First-principles data

compound; case; functional; remark; energy relative to the bulk monoclinic (P21/c) phase and free H2O at 0 K [meV per cation]
a free-standing (101) film of 8 cation layers cut from monoclinic (P21/c) HfO2; with 3 H2O taken up on each face per 41 Å² cell; LDA on r2SCAN+rVV10 geometries; not checked against measurements; -74.5